When Fe_{Al} in aluminum nitride (AlN) (net charge: +2, number of unpaired electrons: 3) is calculated with r2SCAN meta-GGA (remark: rough, as its electronic state depends on the k-points; the force constants are rough), the spring constant for stretching between iron and the closest nitrogen atom is 9.9 eV/Å² and the Fe–N stretching force constant for the 2nd to 4th nearest N atoms is 10.9 eV/Å².